Computed values

| Compound | Space group | Functional | Remark | Formation energy per atom [eV per atom] |
|---|---|---|---|---|
| tetragonal Sr2Pt3ZnSb4 (strontium platinum zinc antimonide) | P-4m2, #115 | HSE06 | doubtful: it includes the strain energy of another functional's geometry | -0.83 |
| trigonal MoIr3Si5 (molybdenum iridium silicide) | P3m1, #156 | r2SCAN | - | -0.49 |
| Fe2PtAl3 | P4/mmm | LDA | doubtful: it includes the strain energy of another functional's geometry | -0.67 |
| triclinic Cd2SnPbAs2Sb2 | P1, #1 | SCAN | doubtful: it includes the strain energy of another functional's geometry | -0.03 |
| orthorhombic VFeCoNi intermetallic | Pmmm, #47 | SevenNet-l3i5 (machine-learned potential) | - | -0.19 |
| rhombohedral LaAlRu2O6 (lanthanum aluminum ruthenium oxide) | R3, #146 | HSE06 | doubtful: it includes the strain energy of another functional's geometry | -2.09 |
| tetragonal Mg2Hg3Te5 (magnesium mercury telluride) | I-4m2, #119 | r2SCAN | - | -0.53 |
| trigonal NbSnS3Se | P3m1, #156 | r²SCAN+rVV10 | - | -0.83 |
| hexagonal Ta4ZnSnC2 (tantalum zinc tin carbide) | P-6m2, #187 | RPA@r²SCAN | - | -0.43 |
| cubic TaNbW2 intermetallic | Fm-3m, #225 | PBEsol | - | -0.07 |
| trigonal CaW2O6 (calcium tungsten oxide) | P-31m, #162 | WC | doubtful: it includes the strain energy of another functional's geometry | -2.30 |
| hexagonal TiNbGaC (titanium niobium gallium carbide) | P-6m2, #187 | PBEsol | - | -0.76 |